When the aqueous cleavage of the Ti-O bond of Ti(OH)3-OSi(OH)3 (a cluster model of a silicate of Ti) by HF (3 further explicit waters, etchant at 1 mol/L, a path on which the metal first binds the new group) is calculated with ωB97M-V/C-PCM//B3LYP-D4 (remark: this method missed its lab check; the metal has fewer neighbors than in many solids, so may react far more easily than its film; the metal may hold too few waters; ωB97M-V's barriers on metals are below measured ones; forms with a further bridge, which can be much lower, were left out), the Gibbs free energy barrier at 25 °C (largest rise from the reactants or any preceding minimum) is 41.6 kJ/mol and the decadic logarithm of the Eyring–Polanyi rate per bond in s⁻¹ at 25 °C with etchant at 1 mol dm⁻³ is 5.5.
When the aqueous cleavage of the Si-Si bond of Si(AsH2)(SiH3)(OH)-SiH3 (a cluster model of silicon with arsenic) by HF2⁻ (with 3 extra explicit water molecules and 1 M etchant, via an associative route) is calculated with LC-ωPBE-D3(BJ)/SMD//B3LYP-D4 (remark: this method missed its lab check), the Gibbs free energy barrier at 25 °C (largest rise from the reactants or any preceding minimum) is 93.2 kJ/mol and the decadic logarithm of the Eyring–Polanyi rate per bond in s⁻¹ at 25 °C with etchant at 1 mol dm⁻³ is -3.5.